Within rVV10, Ga2SnGeS6 (space group Fdd2) is found to have a formation energy of -0.5 eV/atom.